DFT results

Formula  Symmetry  System  lab value  Functional  Remark  Result
hexagonal boron arsenide  #194  (0001) in-plane biaxial strain of -1.5%  unstrained BAs (zincblende, F-43m): density 5.22 g/cm³ (300 K)  rev-vdW-DF2  -  unit cell dimension a 3.338 Å; c-axis length 7.322 Å; theoretical density 4.029 g/cm^3; ⟨dNN⟩ 1.927 Å; shortest B nearest-neighbour distance 1.927 Å; longest B bond length in the first coordination shell 1.927 Å
tetragonal Ru2LaKO6  #123  -  -  PBEsol  doubtful  net spin moment 0.06 Bohr magnetons per atom
HfSn3O8  C222  on the lattice of HfTi3O8  -  PBEsol  -  effective mass of electrons 0.37 mₑ
LaTlSSe  R3m  -  -  revPBE  -  effective mass of electrons 0.91 mₑ
Ag  Fm-3m  at 3 GPa  Ag (Fm-3m) at ambient pressure: plasma energy 9.2 eV (Drude plasma energy)  PBEsol  -  DOS within ~0.2 eV of EF 0.259 states/eV per atom; mean Fermi speed 14.28 10⁵ m/s; directionally averaged bare plasma frequency 9.299 eV; ⟨ρλ⟩ (orientational average) 8.226 10⁻¹⁶ Ω m²
trigonal NiAs2O6  #162  (0001) in-plane biaxial strain of -1%  -  MACE-MPA-0 (machine-learned potential)  -  strain energy per atom 2.955 meV/atom; mean in-plane stress σ∥ (positive = tensile) -4.674 GPa
monoclinic W2Hf2N5  #12  (001) in-plane biaxial strain of +3%  -  PET-OMat-S (machine-learned potential)  -  V/N 11.9 Å3/atom
cubic LaAlO3  Pm-3m  +1.6% biaxial strain in the (001) plane  -  PBE  -  effective mass of electrons 0.56 mₑ